Computed values

We ran CCSD(T)//ωB97X-D3(BJ) on the gas-phase dissociative ionization e⁻ + AsMe2(OtBu) → AsMe(OtBu)⁺ + CH3 + 2 e⁻ (remark: not checked against measurements) and found that its thermochemical threshold E_th(0 K) is 9.70 eV.
When the gas-phase dissociative ionization e⁻ + BPhCl2 → BPhCl⁺ + Cl + 2 e⁻ is calculated with CCSD(T)//ωB97X-D3(BJ) (remark: not checked against measurements), the thermochemical threshold E_th(0 K) is 11.59 eV.
When the gas-phase dissociative electron attachment e⁻ + Cu(acac)(NMe3) → Cu(acac)⁻ + NMe3 (acac: acetylacetonato) is calculated with PBE0-D3(BJ)//ωB97X-D3(BJ) (remark: not checked against measurements), the thermochemical threshold E_th(0 K) is 0.86 eV.
When the gas-phase dissociative electron attachment e⁻ + GeCl2(PMe3) → GeCl(PMe3)⁻ + Cl is calculated with CCSD(T)//ωB97X-D3(BJ) (remark: not checked against measurements), the thermochemical threshold E_th(0 K) is 3.33 eV.